compound & space group & case & functional & energy of formation [eV] \\
\hline
TiTaNb$_2$N$_4$ & P4mm, tetragonal & neutral vacancy on the Ti sublattice, supercell size: 32 atoms, reference: pure elements & DFT (PBEsol) & 2.54 \\